DFT results

According to HSE06, AlGaBe3Si6O18 (P-31c, no. 163) has a calculated E_gap of 6.97 eV.

According to r2SCAN, RhNi2Fe(111) (P4/mmm, no. 123) has a work function of 4.80 eV.

According to r2SCAN's bands with HSE06's correction to the gap (without spin-orbit coupling), BeGeN2 (P21, no. 4) (temperature: 300, carriers: holes, doping: 18) has a calculated energy gap Eg of the underlying band structure of 5.04 eV.

According to r2SCAN+rVV10, Bi2Sr9Te6 (P-31m, no. 162) has a bulk modulus B0 of 29 GPa.